Calculated properties

Compound	Functional	Result
O2 on the oxygen-precovered (111) surface of iridium (1/2 monolayer O)	HSE06 (VASP)	energy barrier for O2 dissociation 0.45 eV; dissociative adsorption energy of O2 -1.20 eV
O2 on the oxygen-precovered (0001) surface of osmium (3/4 monolayer O)	BEEF-vdW (Quantum ESPRESSO)	energy barrier for O2 dissociation 0.67 eV; dissociative adsorption energy of O2 -2.33 eV; electron work function prior to the arrival of O2 6.36 eV
O2 on the oxygen-precovered (110) surface of tungsten (1/2 monolayer O)	r2SCAN (VASP)	energy barrier for O2 dissociation 0.00 eV; dissociative adsorption energy of O2 -7.48 eV; electron work function prior to the arrival of O2 5.22 eV